Simulation summary

Formula  System  Theory  Remark  Ir 4f core-level shift with respect to the iridium interstitial in the -3 charge state [eV]
β-silicon nitride  Ir interstitial, charge +3, atom: Ir with 6 N at 2.27 Å and 6 Si at 2.84 Å, part of the defect  HSE06 ΔSCF on r2SCAN geometries  such values missed their lab check, which had only other elements; the frozen core may make Ir's shifts too large  7.77